{"formula": "gas-phase protolysis Co(acac)2 + HI → Co(acac)I + Hacac", "case": "Hacac: acetylacetone (enol), acac: acetylacetonate", "xc": "PBE0-D3(BJ)//ωB97X-D3(BJ)", "remark": "the same calculation in ωB97M-V missed its lab check on activation energies; the saddle lies below the separated products", "ΔH‡(298 K) from separated reactants on the quartet surface [kJ/mol]": -15.5}